Calculated properties

compound; space group; theory; N(E) within ~0.2 eV of EF [states/eV per atom]; spin polarization near EF [%]; largest local spin magnetic moment μ_spin [μB]
Ba2CuS3; P-6; PBEsol+D3(BJ); 0.803; -21.19; 0.244